formula	space group	system	method	remark	result
Hg3ZnS2Se2	Cmm2	Bi substituting for Zn, 1 in 4	DFT-HSE06	doubtful: it includes the strain energy of another functional's geometry	substitutional energy 2.50 eV
NbNaS₆	Cc	neutral He in an interstitial position (Heᵢ), 32-atom cell, from the pure elements	DFT-r2SCAN	-	formation energy 0.26 eV
InSrBa(110) surface	F4̄3m	14.4 Å film	DFT-r2SCAN	-	surface energy γ 0.45 J m⁻²
NaH₃O₂	Pbca	sheet, 2 layers	r2SCAN+D3(BJ)	doubtful: two programs disagree under rVV10	electron effective mass m* 0.64 m0